Calculations on CdMn2Cl6 (C2/m) with r2SCAN+U+rVV10 yield a net magnetic moment μ of 0.00 μB per atom.

Calculations on Rb3KVCl6 (R-3c) with r2SCAN+U+rVV10 yield a net magnetic moment μ of 0.00 μB per atom.